First-principles data

Compound & Case & Method & Remark & Result \\
\hline
multilayer WSe$_{2}$ with 6 layers ordered AbA, BcB, CaC, AbA, BcB, CaC from the bottom up & sites lettered from the bottom, anions in capitals & HSE06 on r²SCAN+rVV10 geometries & not checked against measurements & zone-center VBM energy with the top-side vacuum level set to zero -5.312 eV; proportion of the valence-band-edge state localised in layer 1 from the bottom 0.00 %; proportion of the valence-band-edge state localised in layer 2 from the bottom 2 %; proportion of the valence-band-edge state localised in layer 3 from the bottom 11 %; proportion of the valence-band-edge state localised in layer 4 from the bottom 31 %; proportion of the valence-band-edge state localised in layer 5 from the bottom 42 % \\
SnS-type GeSe monolayer & at +4% strain along the armchair axis with the other axis held, relaxed from a polar start & PBEsol & not checked against measurements & valence-band maximum (VBM) vs. vacuum above the slab -4.527 eV; energy of the conduction band bottom with the top-side vacuum level set to zero -3.515 eV \\
6-layer stack of BN in Ab Bc Ca Ab Bc Ca stacking & sites lettered from the bottom, anions in capitals & rev-vdW-DF2 & not checked against measurements & valence-band maximum (VBM) vs. vacuum above the slab -5.339 eV; energy of the conduction band bottom with the top-side vacuum level set to zero -1.607 eV \\
vdW heterojunction of 1L SnS$_{2}$ on 1L HfS$_{2}$ with antiparallel AbC-AcB stacking order & sites lettered from the bottom, anions in capitals, strained to a common lattice & r²SCAN+rVV10 & not checked against measurements & zone-center VBM energy with the top-side vacuum level set to zero -6.750 eV; proportion of the valence-band-edge state localised in layer 1 from the bottom 99 %; proportion of the valence-band-edge state localised in layer 2 from the bottom 1 %; CB edge position (M point) vs. top vacuum level -5.160 eV; contribution of layer 1 from the bottom to the conduction band minimum 1 %; contribution of layer 2 from the bottom to the conduction band minimum 99 % \\
a 5-layer stack of WS2 in AbA CaC BcB CbC BcB stacking & sites lettered from the bottom, anions in capitals & LDA & not checked against measurements & valence-band maximum (VBM) vs. vacuum above the slab -5.236 eV; energy of the conduction band bottom with the top-side vacuum level set to zero -4.328 eV \\
a 3-layer stack of MoSi2N4 in AbBcBbA BaAcAaB AbBcBbA stacking & sites lettered from the bottom, anions in capitals & optB86b-vdW & not checked against measurements & valence-band maximum (VBM) vs. vacuum above the slab -5.462 eV; energy of the conduction band bottom with the top-side vacuum level set to zero -3.790 eV \\
a 5-layer stack of GaSe in AbbA CaaC AbbA CaaC AbbA stacking & sites lettered from the bottom, anions in capitals & optB86b-vdW & not checked against measurements & valence-band maximum (VBM) vs. vacuum above the slab -5.356 eV; energy of the conduction band bottom with the top-side vacuum level set to zero -4.315 eV \\
few-layer MoSe$_{2}$ (N = 4, stacking order AbA BcB CbC BaB) & sites lettered from the bottom, anions in capitals & rev-vdW-DF2 & not checked against measurements & valence-band maximum (VBM) vs. vacuum above the slab -5.295 eV; energy of the conduction band bottom with the top-side vacuum level set to zero -4.360 eV \\
monolayer MoSSe (S-Mo-Se from bottom to top) on monolayer WSe$_{2}$ with AbA BcB stacking & sites lettered from the bottom, anions in capitals, strained to a common lattice & HSE06 on r²SCAN+rVV10 geometries & not checked against measurements & valence-band maximum (VBM) at K vs. vacuum above the slab -4.814 eV; proportion of the valence-band-edge state localised in layer 1 from the bottom 100 %; proportion of the valence-band-edge state localised in layer 2 from the bottom 0.00 %; conduction band minimum at K relative to the top vacuum level -3.818 eV; contribution of layer 1 from the bottom to the conduction band minimum 0.00 %; contribution of layer 2 from the bottom to the conduction band minimum 100 % \\
parallel heterobilayer of HfS$_{2}$ on GaS with AbbA BcA stacking & sites lettered from the bottom, anions in capitals, strained to a common lattice & rev-vdW-DF2 & not checked against measurements & valence-band maximum (VBM) vs. vacuum above the slab -6.334 eV; energy of the conduction band bottom with the top-side vacuum level set to zero -5.367 eV \\
SnS-type SnTe monolayer & at -2% biaxial strain, relaxed from a polar start & HSE06 on r²SCAN+rVV10 geometries & not checked against measurements & valence band maximum relative to the vacuum above (at 0.83 of the way from Γ to X) -3.976 eV; E$_{C}$ − E$_{vac}$,top at 0.83 of the Γ→Y path -3.231 eV \\
a parallel bilayer of MoS2 in AbA BcB stacking & at -4% biaxial strain, sites lettered from the bottom, anions in capitals & LDA & not checked against measurements & valence-band maximum (VBM) vs. vacuum above the slab -5.998 eV; energy of the conduction band bottom with the top-side vacuum level set to zero -4.591 eV \\
5-layer stack of InSe in AbbA BccB AbbA BccB AbbA stacking & sites lettered from the bottom, anions in capitals & optB86b-vdW & not checked against measurements & valence-band maximum (VBM) vs. vacuum above the slab -5.556 eV; energy of the conduction band bottom with the top-side vacuum level set to zero -4.963 eV \\
a bilayer of α-In2Se3-type In2S3 (fourfold side down) on α-In2Se3-type In2S3 (fourfold side up) in AcBbA BaAcB stacking & sites lettered from the bottom, anions in capitals & rev-vdW-DF2 & not checked against measurements; a layer's own planes slip at some shifts, so it may keep its form only by symmetry & valence-band maximum (VBM) vs. vacuum above the slab -7.187 eV; energy of the conduction band bottom with the top-side vacuum level set to zero -6.279 eV \\
parallel bilayer of CdI2-type ZnCl2 on H-MoTe2 in AbA BcA stacking & sites lettered from the bottom, anions in capitals, strained to a common lattice & r²SCAN+rVV10 & not checked against measurements & valence-band maximum (VBM) at K vs. vacuum above the slab -4.951 eV; proportion of the valence-band-edge state localised in layer 1 from the bottom 100 %; proportion of the valence-band-edge state localised in layer 2 from the bottom 0.00 %; conduction band minimum at K relative to the top vacuum level -3.750 eV; contribution of layer 1 from the bottom to the conduction band minimum 100 %; contribution of layer 2 from the bottom to the conduction band minimum 0.00 % \\
parallel-stacked SnSe$_{2}$ (top)/HfSe$_{2}$ (bottom) bilayer in the AbC AbC configuration & sites lettered from the bottom, anions in capitals, strained to a common lattice & rev-vdW-DF2 with spin-orbit coupling & not checked against measurements & zone-center VBM energy with the top-side vacuum level set to zero -5.681 eV; proportion of the valence-band-edge state localised in layer 1 from the bottom 96 %; proportion of the valence-band-edge state localised in layer 2 from the bottom 4 %; CB edge position (M point) vs. top vacuum level -5.417 eV; contribution of layer 1 from the bottom to the conduction band minimum 39 %; contribution of layer 2 from the bottom to the conduction band minimum 61 % \\
WS$_{2}$ monolayer on a polar CuBiP$_{2}$S$_{6}$ monolayer & 2×2 on 1×1 cells, the polar layer strained to fit, the polar layer's dipole towards WS2, which lies on its side with the Cu & HSE06 on r²SCAN+rVV10 geometries & not checked against measurements & valence band maximum relative to the vacuum above (at Γ in the supercell's folded zone) -6.066 eV; proportion of the valence-band-edge state localised in layer 1 from the bottom 9 %; proportion of the valence-band-edge state localised in layer 2 from the bottom 91 %; conduction band minimum relative to the vacuum above (at K in the supercell's folded zone) -3.798 eV; contribution of layer 1 from the bottom to the conduction band minimum 0.00 %; contribution of layer 2 from the bottom to the conduction band minimum 100 % \\
two-layer SnSe$_{2}$ with antiparallel alignment and atomic planes ordered AbC AcB from bottom to top & at -2% biaxial strain, sites lettered from the bottom, anions in capitals & optB86b-vdW & not checked against measurements & valence-band maximum (VBM) vs. vacuum above the slab -5.835 eV; energy of the conduction band bottom with the top-side vacuum level set to zero -5.385 eV \\
bilayer of α-In2Se3-type Ga2S3 (fourfold side down) on α-In2Se3-type Ga2S3 (fourfold side up) in AcBbA BaAcB stacking & sites lettered from the bottom, anions in capitals & rev-vdW-DF2 with spin-orbit coupling & not checked against measurements & VBM energy at 0.31 of the Γ→M path referenced to the vacuum level above -6.957 eV; proportion of the valence-band-edge state localised in layer 1 from the bottom 50 %; proportion of the valence-band-edge state localised in layer 2 from the bottom 50 %; Γ-point CB edge position vs. top vacuum level -5.448 eV; contribution of layer 1 from the bottom to the conduction band minimum 50 %; contribution of layer 2 from the bottom to the conduction band minimum 50 % \\
parallel bilayer of CdI2-type CaCl2 on InSe in AbbA CaB stacking & sites lettered from the bottom, anions in capitals, strained to a common lattice & rev-vdW-DF2 with spin-orbit coupling & not checked against measurements & vacuum-aligned VBM (upper-side vacuum as zero, at 0.19 of the Γ-to-K path) -6.043 eV; proportion of the valence-band-edge state localised in layer 1 from the bottom 96 %; proportion of the valence-band-edge state localised in layer 2 from the bottom 4 %; Γ-point CB edge position vs. top vacuum level -4.611 eV; contribution of layer 1 from the bottom to the conduction band minimum 97 %; contribution of layer 2 from the bottom to the conduction band minimum 3 % \\
monolayer HfSe2 on a polar monolayer of α-In2Se3-type Ga2Se3 & 1×1 on 1×1 cells, the polar layer strained to fit, the polar layer's dipole towards HfSe2, which lies on its fourfold side & optB86b-vdW & not checked against measurements; rough, as the gap is nearly or fully closed & valence-band maximum (VBM) vs. vacuum above the slab -5.158 eV; energy of the conduction band bottom with the top-side vacuum level set to zero -5.161 eV \\
stack of α-In2Se3 (fourfold side down), α-In2Se3 (fourfold side up) and α-In2Se3 (fourfold side down) (bottom to top) in AbBcA CaBbC AbBcA stacking & sites lettered from the bottom, anions in capitals & HSE06 on r²SCAN+rVV10 geometries & not checked against measurements & VBM energy at 0.30 of the Γ→M path referenced to the vacuum level above -6.906 eV; proportion of the valence-band-edge state localised in layer 1 from the bottom 50 %; proportion of the valence-band-edge state localised in layer 2 from the bottom 50 %; proportion of the valence-band-edge state localised in layer 3 from the bottom 0.00 %; Γ-point CB edge position vs. top vacuum level -5.715 eV; contribution of layer 1 from the bottom to the conduction band minimum 12 % \\
an antiparallel bilayer of PtS2 on H-MoTe2 in AbA CbA stacking & sites lettered from the bottom, anions in capitals, strained to a common lattice & LDA & not checked against measurements & valence-band maximum (VBM) vs. vacuum above the slab -5.542 eV; energy of the conduction band bottom with the top-side vacuum level set to zero -4.746 eV \\
antiparallel bilayer of GaS in AbbA CbbC stacking & sites lettered from the bottom, anions in capitals & rev-vdW-DF2 & not checked against measurements & valence-band maximum (VBM) vs. vacuum above the slab -6.129 eV; energy of the conduction band bottom with the top-side vacuum level set to zero -4.103 eV \\
SnS-type SnSe monolayer & at +2% strain along the zigzag axis with the other axis held, relaxed from a polar start & LDA & not checked against measurements; the polar form is unstable; another form is lower than the polar one & valence-band maximum (VBM) vs. vacuum above the slab -4.357 eV; energy of the conduction band bottom with the top-side vacuum level set to zero -3.830 eV \\
a parallel bilayer of WSi2N4 on MoSi2N4 in AbBcBbA CaAbAaC stacking & sites lettered from the bottom, anions in capitals, strained to a common lattice & r²SCAN+rVV10 & not checked against measurements & zone-center VBM energy with the top-side vacuum level set to zero -5.225 eV; proportion of the valence-band-edge state localised in layer 1 from the bottom 2 %; proportion of the valence-band-edge state localised in layer 2 from the bottom 98 %; conduction band minimum at K relative to the top vacuum level -3.700 eV; contribution of layer 1 from the bottom to the conduction band minimum 100 %; contribution of layer 2 from the bottom to the conduction band minimum 0.00 % \\
a stack of WSe2, MoSe2 and WSe2 (bottom to top) in AbA BcB CaC stacking & sites lettered from the bottom, anions in capitals, strained to a common lattice & r²SCAN+rVV10 & not checked against measurements & zone-center VBM energy with the top-side vacuum level set to zero -5.241 eV; proportion of the valence-band-edge state localised in layer 1 from the bottom 16 %; proportion of the valence-band-edge state localised in layer 2 from the bottom 50 %; proportion of the valence-band-edge state localised in layer 3 from the bottom 34 %; conduction band minimum at K relative to the top vacuum level -4.023 eV; contribution of layer 1 from the bottom to the conduction band minimum 0.00 % \\
2D NbOI$_{2}$ (monolayer, NbOI$_{2}$ prototype) & relaxed from a polar start & HSE06 on r²SCAN+rVV10 geometries & not checked against measurements & zone-center VBM energy with the top-side vacuum level set to zero -5.928 eV; conduction band minimum at Y relative to the top vacuum level -4.158 eV \\
1L-PtS$_{2}$ on polar 1L α-In$_{2}$Se$_{3}$ & 2×2 on √3×√3 cells, rotated by 30°, the polar layer strained to fit, the polar layer's dipole towards PtS2, which lies on its fourfold side & HSE06 on r²SCAN+rVV10 geometries & not checked against measurements & valence band maximum relative to the vacuum above (at 0.47 of the way from Γ to K in the supercell's folded zone) -5.687 eV; proportion of the valence-band-edge state localised in layer 1 from the bottom 100 %; proportion of the valence-band-edge state localised in layer 2 from the bottom 0.00 %; conduction band minimum relative to the vacuum above (at 0.92 of the way from Γ to M in the supercell's folded zone) -4.368 eV; contribution of layer 1 from the bottom to the conduction band minimum 2 %; contribution of layer 2 from the bottom to the conduction band minimum 98 % \\
a stack of MoS2, WS2 and MoS2 (bottom to top) in AbA CaC AbA stacking & sites lettered from the bottom, anions in capitals, strained to a common lattice & rev-vdW-DF2 & not checked against measurements & valence-band maximum (VBM) vs. vacuum above the slab -5.545 eV; energy of the conduction band bottom with the top-side vacuum level set to zero -4.432 eV \\
MoS$_{2}$ monolayer on a polar CuInP$_{2}$S$_{6}$ monolayer & 2×2 on 1×1 cells, the polar layer strained to fit, the polar layer's dipole towards MoS2, which lies on its side with the Cu & r²SCAN+rVV10 & not checked against measurements & valence band maximum relative to the vacuum above (at 0.06 of the way from Γ to K in the supercell's folded zone) -6.117 eV; proportion of the valence-band-edge state localised in layer 1 from the bottom 6 %; proportion of the valence-band-edge state localised in layer 2 from the bottom 94 %; conduction band minimum at the supercell Γ point relative to the vacuum level above -4.546 eV; contribution of layer 1 from the bottom to the conduction band minimum 96 %; contribution of layer 2 from the bottom to the conduction band minimum 4 % \\
antiparallel bilayer of H-WTe2 on H-MoTe2 in AbA CbC stacking & sites lettered from the bottom, anions in capitals, strained to a common lattice & HSE06 on r²SCAN+rVV10 geometries & not checked against measurements & valence-band maximum (VBM) at K vs. vacuum above the slab -4.994 eV; proportion of the valence-band-edge state localised in layer 1 from the bottom 1 %; proportion of the valence-band-edge state localised in layer 2 from the bottom 99 %; conduction band minimum at K relative to the top vacuum level -3.674 eV; contribution of layer 1 from the bottom to the conduction band minimum 100 %; contribution of layer 2 from the bottom to the conduction band minimum 0.00 % \\